Q: What does r²SCAN ΔSCF on HSE06 geometries give for a Si atom (bonded to 4 O at 1.58 to 1.80 Å; 2.7 Å from the defect's centre; 3.3 Å into the amorphous SiO2 from the interface) at an O vacancy (charge +2; 5.2 Å into the amorphous SiO2 from the interface) in a stack of SiO2 with an underlying Si3N4 layer (remark: atoms' shifts narrowly missed their lab check; one small model of the interface; the frozen core made Si's shifts 12% too large in test molecules; not converged with the cell's size)?
A: The change in the same atom's Si 2p binding energy on introducing the defect is 1.75 eV.

Q: What does HSE06 ΔSCF give for a Si atom (bonded to 1 H at 1.70 Å and 4 Si at 2.34 to 2.52 Å; bonded to the added H; 7.0 Å into the Si from the interface) at interstitial H (charge -1; 8.4 Å into the Si from the interface) in a stack of SiO2 on Si(110) (remark: atoms' shifts narrowly missed their lab check; one small model of the interface; the frozen core made Si's shifts 12% too large in test molecules)?
A: The change in the same atom's Si 2p binding energy on introducing the defect is -0.48 eV.

Task: estimate the HSE06 ΔSCF result for a Si atom (bonded to 3 O at 1.56 Å; 2.1 Å from the defect's centre; 3.9 Å into the amorphous SiO2 from the interface at the Ga face (0001) of GaN) at an O vacancy (charge +2; 2.5 Å into the amorphous SiO2 from the interface at the Ga face (0001) of GaN) in a stack of SiO2/GaN structure with polar interfaces (remark: atoms' shifts narrowly missed their lab check; one small model of the interface; a bond of the stack has broken; this charge may be bound only by the small cell; the frozen core made Si's shifts 12% too large in test molecules).
Answer: Si 2p core-electron binding energy shift (ΔCEBE), zeroed at the interior average of the amorphous SiO2 film without the defect 2.34 eV

Task: estimate the PBEsol ΔSCF on HSE06 geometries result for a Si atom (bonded to 1 F at 1.59 Å, 2 O at 1.60 to 1.62 Å and 1 Si at 2.32 Å; bonded to the added F; 1.3 Å into the amorphous SiO2 from the interface) at a Si dangling bond (backed by two O and one Si) with added F (charge 0; 1.7 Å into the amorphous SiO2 from the interface) in a stack of SiO2/Si0.75Ge0.25(110) system with the in-plane lattice parameter fixed to that of Si (remark: atoms' shifts narrowly missed their lab check; one small model of the interface; the frozen core made Si's shifts 12% too large in test molecules).
Answer: change in the same atom's Si 2p binding energy on introducing the defect 0.77 eV, initial-state component of the Si 2p CLS vs. the same atom in the defect-free cell 0.58 eV and core-hole screening contribution to the Si 2p shift with respect to the same atom in the absence of the defect 0.19 eV

Q: What does PBEsol ΔSCF on HSE06 geometries give for a Si atom (bonded to 1 H at 1.49 Å and 3 O at 1.62 to 1.64 Å; bonded to the added H; 1.5 Å into the amorphous HfO2 from the SiO2/HfO2 interface nearest the channel's upper face) at an O vacancy with added H (charge +1; at the SiO2/HfO2 interface nearest the channel's upper face) in a stack of La-doped HfO2/SiO2/Si(001) (remark: atoms' shifts narrowly missed their lab check; one small model of the interface; includes a wider rearrangement of the stack; atoms move off their sites; a final state kept from drawing electrons into an empty level; the frozen core made Si's shifts 12% too large in test molecules)?
A: The change in the same atom's Si 2p binding energy on introducing the defect is -0.12 eV, the initial-state component of the Si 2p CLS vs. the same atom in the defect-free cell is -0.04 eV and the core-hole screening contribution to the Si 2p shift with respect to the same atom in the absence of the defect is -0.08 eV.

Task: estimate the HSE06 ΔSCF on r²SCAN geometries result for Si(Al)–Ga(Al) in AlN (charge -1, atom: Si with 4 N at 1.68 to 1.80 Å, part of the defect) (remark: such values missed their lab check; the frozen core may make Si's shifts 10 to 20% too large).
Answer: Si 2p BE shift referenced to the silicon-on-aluminum defect with charge +1 -1.36 eV

Task: estimate the r²SCAN ΔSCF result for a Si atom (bonded to 3 O at 1.65 to 1.67 Å and 1 N at 1.65 Å; bonded to the added N; 5.4 Å into the amorphous SiO2 from the electrode's outer plane) at N on O's site (4.4 Å into the amorphous SiO2 from the electrode's outer plane) in a stack of Ru(0001)/a-SiO2/Ru(0001) MIM structure with 1.1 added oxygen atoms per nm² (remark: atoms' shifts narrowly missed their lab check; one small model of the interface; the frozen core made Si's shifts 12% too large in test molecules).
Answer: change in the same atom's Si 2p binding energy on introducing the defect -2.77 eV

Q: What does PBEsol ΔSCF on HSE06 geometries give for a Si atom (bonded to 2 O at 1.65 to 1.66 Å and 2 Si at 2.30 to 2.32 Å; 2.5 Å from the defect's centre; 0.8 Å into the Si0.5Ge0.5 from the interface) at interstitial H (charge -1; 3.3 Å into the Si0.5Ge0.5 from the interface) in a stack of SiO2 on Si0.5Ge0.5(001) strained to Si (remark: atoms' shifts narrowly missed their lab check; one small model of the interface; the alloy is an ordered stand-in; the frozen core made Si's shifts 12% too large in test molecules)?
A: The change in the same atom's Si 2p binding energy on introducing the defect is -0.59 eV, the initial-state component of the Si 2p CLS vs. the same atom in the defect-free cell is -0.57 eV and the core-hole screening contribution to the Si 2p shift with respect to the same atom in the absence of the defect is -0.02 eV.

Q: What does PBEsol ΔSCF on HSE06 geometries give for a Si atom (bonded to 3 Si at 2.36 to 2.38 Å and 1 Ge at 2.42 Å; 5.6 Å from the defect's centre; 1.7 Å into the Si0.75Ge0.25 from the Si0.75Ge0.25/SiO2 interface at the channel's upper face) at interstitial H (charge 0; spin moment 1 μB; 1.4 Å into the amorphous SiO2 from the Si0.75Ge0.25/SiO2 interface at the channel's upper face) in a stack of HfO2/SiO2 on Si0.75Ge0.25(001) strained to Si (remark: atoms' shifts narrowly missed their lab check; one small model of the interface; the alloy is an ordered stand-in; the mean of any spin-split line; the frozen core made Si's shifts 12% too large in test molecules)?
A: The Si 2p core-level shift relative to the mean binding energy inside defect-free Si0.75Ge0.25 is -0.09 eV.

Task: estimate the HSE06 ΔSCF result for a Si atom (bonded to 1 N at 1.75 Å and 3 C at 1.85 to 1.96 Å; 3.0 Å from the defect's centre; 2.2 Å into the 4H-SiC from the interface) at interstitial H (charge +1; 4.8 Å into the 4H-SiC from the interface) in a stack of nitrided SiO2/4H-SiC(11-20) (remark: atoms' shifts narrowly missed their lab check; one small model of the interface; the frozen core made Si's shifts 12% too large in test molecules).
Answer: change in the same atom's Si 2p binding energy on introducing the defect 1.15 eV

Q: What does PBEsol ΔSCF on HSE06 geometries give for a Si atom (bonded to 3 O at 1.62 to 1.66 Å and 1 Si at 2.36 Å; 1.6 Å from the defect's centre; 2.9 Å into the amorphous SiO2 from the interface) at an O vacancy (charge 0; 2.0 Å into the amorphous SiO2 from the interface) in a stack of (001)-oriented monoclinic HfO2 on amorphous SiO2 (remark: atoms' shifts narrowly missed their lab check; one small model of the interface; the frozen core made Si's shifts 12% too large in test molecules)?
A: The Si 2p core-electron binding energy shift (ΔCEBE), zeroed at the interior average of the amorphous SiO2 film without the defect is -1.39 eV, the Si 2p ΔBE (initial-state part, ref. mean BE inside a-SiO2 without the defect) is -0.70 eV and the final-state relaxation component of the silicon 2p photoemission shift from the average line inside the amorphous SiO2 before the defect is introduced is -0.69 eV.

Q: What does PBEsol ΔSCF on HSE06 geometries give for a Si atom (bonded to 4 Si at 2.35 to 2.37 Å; 4.1 Å from the defect's centre; 8.6 Å into the Si from the interface) at interstitial H (charge +1; 7.8 Å into the Si from the interface) in a stack of (001)Si/Al2O3 structure (remark: atoms' shifts narrowly missed their lab check; one small model of the interface; the frozen core made Si's shifts 12% too large in test molecules)?
A: The change in the same atom's Si 2p binding energy on introducing the defect is 0.31 eV, the initial-state component of the Si 2p CLS vs. the same atom in the defect-free cell is 0.32 eV and the core-hole screening contribution to the Si 2p shift with respect to the same atom in the absence of the defect is -0.01 eV.

Q: What does PBEsol ΔSCF on r²SCAN geometries give for Si on Al's site next to Zn on Al's site in α-Al2O3 (R-3c) (charge 0, atom: Si with 6 O at 1.82 Å, part of the defect) (remark: such values missed their lab check; the frozen core may make Si's shifts 10 to 20% too large)?
A: The Si 2p BE shift referenced to the silicon-on-aluminum defect with charge +1 is -0.60 eV.